Calculated properties

MgZnO2 (space group P4/mmm, #123)
functional: DFT (r2SCAN)
lattice constant a: 3.001 Å
c-axis length: 4.234 Å
density: 5.300 g/cm3
avg. NN distance rNN: 2.117 Å
shortest interatomic distance involving Zn: 2.117 Å